{"compound": "monoclinic V₅Ni", "space_group": "P2/m", "method": "MEAM (force field)", "volume [Å³ per atom]": 13.2}
{"compound": "cubic Rb₂CaZnF₆", "space_group": "Fm3̄m", "system": "fixed Rb₂CaCdF₆ cell", "method": "DFT (PBEsol)", "remark": "without LO-TO splitting", "highest zone-center phonon frequency [cm⁻¹]": 406}
{"compound": "tetragonal PdPtAgGa", "space_group": "I4/mmm", "system": "biaxial ε∥ = -2%, (001) plane", "method": "DFT (PBEsol)", "density of states within about 0.2 eV of the Fermi level [states/eV per atom]": 0.238, "energy relative to the unstrained cell [meV/atom]": 6.315, "mean in-plane stress, positive in tension [GPa]": -3.393}
{"compound": "Pb4Cd2SnTe7", "space_group": "R3m", "method": "MACE-MPA-0 (machine-learned potential)", "remark": "without LO-TO splitting", "highest zone-center phonon frequency [cm⁻¹]": 136}
{"compound": "rhombohedral MgCd₂Zn₂O₅", "space_group": "R3m", "system": "biaxial ε∥ = -1%, (101̄0) plane", "method": "hybrid DFT (HSE06)", "computed band gap [eV]": 1.78}
{"compound": "orthorhombic CdZnTe₂", "space_group": "Pmm2", "method": "GW (G0W0@r2SCAN)", "computed smallest direct gap [eV]": 1.893}
{"compound": "tetragonal Be₂SSe", "space_group": "I4̄2d", "system": "4 GPa", "method": "DFT (r2SCAN)", "volume [Å³ per atom]": 15.1}
{"compound": "cubic CaSiF₆", "space_group": "Fm3̄m", "method": "DFT (PBEsol)", "shear modulus (Hill average) [GPa]": 28.10, "Young's modulus (Hill average) [GPa]": 73.98, "elastic constant C11 [GPa]": 171.7, "elastic constant C12 [GPa]": 14.81, "elastic constant C44 [GPa]": 11.73}
{"compound": "cubic Ce₃YO", "space_group": "Pm3̄m", "system": "0.5 GPa", "method": "PET-OMat-S (machine-learned potential)", "volume [Å³ per atom]": 24.1}
{"compound": "monoclinic Ba₂Cu₂HfSe₅", "space_group": "C2/m", "method": "WC", "remark": "doubtful: it includes the strain energy of another functional's geometry", "formation energy [eV per atom]": -1.35}
{"compound": "tetragonal Ga₂Se₂Te", "space_group": "I4₁md", "system": "biaxial ε∥ = +4.5%, (100) plane", "method": "hybrid DFT (HSE06)", "computed band gap [eV]": 2.13}
{"compound": "karelianite (V₂O₃)", "method": "DFT (r2SCAN)", "density of states within about 0.2 eV of the Fermi level [states/eV per atom]": 0.500, "spin polarisation near the Fermi level [%]": 100, "largest spin moment on one atom [μB]": 1.659, "experimental value": "ordered moment = 1.2 μB (for V)"}
{"compound": "orthorhombic ZnY₃N", "space_group": "Pmmm", "method": "DFT (PBEsol)", "density of states within about 0.2 eV of the Fermi level [states/eV per atom]": 0.709, "shear modulus (Hill average) [GPa]": 22.37, "Young's modulus (Hill average) [GPa]": 60.67, "Drude plasma energy (mean over directions) [eV]": 3.261, "resistivity times mean free path, ρλ (mean over directions) [10⁻¹⁶ Ω m²]": 18.16, "Poisson's ratio (Hill average)": 0.356}
{"compound": "ZrSnTe4", "space_group": "P3m1", "method": "r2SCAN+D3(BJ)", "density of states within about 0.2 eV of the Fermi level [states/eV per atom]": 0.248}
{"compound": "cubic TiFe₂Al", "space_group": "Fm3̄m", "method": "DFT (PBEsol)", "density of states within about 0.2 eV of the Fermi level [states/eV per atom]": 0.879, "mean Fermi velocity [10⁵ m/s]": 2.166, "spin polarisation near the Fermi level [%]": -76.35, "largest spin moment on one atom [μB]": 0.594}
{"compound": "tetragonal CsRb₂KS₂", "space_group": "P4̄m2", "method": "DFT-LDA", "hole mass (harmonic mean over directions) [m_e]": 2.263}
{"compound": "orthorhombic Bi₂O₂S", "space_group": "Pnnm", "system": "+1% uniaxial deformation along [001], cell otherwise fixed", "method": "hybrid DFT (HSE06)", "remark": "without LO-TO splitting", "highest zone-center phonon frequency [cm⁻¹]": 562}
{"compound": "CrHfWN3", "space_group": "P3m1", "method": "hybrid DFT (HSE06)", "volume [Å³ per atom]": 9.9}
{"compound": "tetragonal HfZrSn", "space_group": "I4mm", "method": "r2SCAN+SOC", "volume [Å³ per atom]": 22.1}
{"compound": "triclinic SrCu₂SiSSe₃", "space_group": "P1", "method": "DFT (r2SCAN)", "lowest optical phonon at the zone centre (negative if imaginary) [cm⁻¹]": 41.66, "mean electronic relative permittivity": 6.514, "long-wavelength refractive index (mean over directions)": 2.552}
{"compound": "tetragonal TlNaS", "space_group": "P4/nmm", "method": "vdW-DF3-opt2", "remark": "doubtful", "hole mass (harmonic mean over directions) [m_e]": 0.670}
{"compound": "orthorhombic TaVPt₆", "space_group": "Cmmm", "system": "biaxial ε∥ = +1.6%, (001) plane", "method": "DFT (r2SCAN)", "lattice constant a [Å]": 5.610, "lattice constant b [Å]": 8.102, "lattice constant c [Å]": 5.465, "density [g/cm³]": 18.75, "mean distance to the nearest neighbour [Å]": 2.723, "shortest distance from Pt to its first shell of neighbours [Å]": 2.714}
{"compound": "orthorhombic PbMg₃Se₂Te₂", "space_group": "Amm2", "method": "PET-MAD-S 1.6 (machine-learned potential)", "lowest optical phonon at the zone centre (negative if imaginary) [cm⁻¹]": 27.94}
{"compound": "tetragonal AsOBr", "space_group": "P4/nmm", "method": "r2SCAN+D3(BJ)", "mean electron effective mass [electron masses]": 0.26}
{"compound": "Hf2VCN2", "space_group": "Cm", "system": "on the lattice of Nb2VCN2", "method": "DFT (PBEsol)", "mean distance to the nearest neighbour [Å]": 2.093, "mean distance from the Hf site to its 6 nearest neighbours [Å]": 2.206}
{"compound": "orthorhombic Li₄Be₄AsP₃", "space_group": "Imm2", "method": "HSE12", "mean electron effective mass [electron masses]": 0.31}
{"compound": "TiNbGaAl", "space_group": "Pmmm", "system": "-1% biaxial strain in the (100) plane", "method": "vdW-DF3-opt2", "density of states within about 0.2 eV of the Fermi level [states/eV per atom]": 0.568, "mean Fermi velocity [10⁵ m/s]": 4.695, "energy relative to the unstrained cell [meV/atom]": 1.174, "mean in-plane stress, positive in tension [GPa]": -1.079}
{"compound": "trigonal Al₆N₂P₃As", "space_group": "P3m1", "method": "hybrid DFT (HSE06)", "elastic Debye temperature [K]": 532.6}
{"compound": "tetragonal AlInN₂", "space_group": "P4̄m2", "system": "+2% uniaxial deformation along [100]", "method": "r2SCAN+D3(BJ)", "volume [Å³ per atom]": 12.8}
{"compound": "BaCo2F6", "space_group": "P-31m", "method": "DFT (PBEsol)", "lowest optical phonon at the zone centre (negative if imaginary) [cm⁻¹]": 74.41}
{"compound": "In2SiS", "space_group": "R-3m", "method": "DFT-LDA", "volume [Å³ per atom]": 20.9}
{"compound": "rhombohedral InAl₄P₅", "space_group": "R3m", "system": "(0001)-plane biaxial strain: +1%, cell clamped out of plane", "method": "DFT (PBEsol)", "energy relative to the unstrained cell [meV/atom]": 2.569, "mean in-plane stress, positive in tension [GPa]": 1.922}